Simulation summary

Q: What does rev-vdW-DF2 give for CH2CH(C)O adsorbed on the Mo(321) surface?
A: The d_min(C–Mo), adsorbate C to surface Mo is 2.12 Å, the d_min(O–Mo), adsorbate O to surface Mo is 2.05 Å, the r_max(C–C), adsorbate-internal bonds is 1.56 Å, the maximum C–H bond distance in the adsorbate is 1.11 Å and the C–O bond length in the adsorbate is 1.53 Å.

Task: estimate the r2SCAN+rVV10 result for hexafluoroacetylacetone (enol) adsorbed on bare β-Mo2N(001) (coverage 0.69 per nm², intact) (remark: the surface is metastable, as it has a lower form).
Answer: d_min(C_ads-Mo_surf) 2.24 Å, d_min(O_ads-Mo_surf) 2.08 Å, largest change in C-O bond length on adsorption 0.162 Å, maximum change in C–C bond length upon adsorption 0.119 Å and largest change in C-F bond length on adsorption 0.054 Å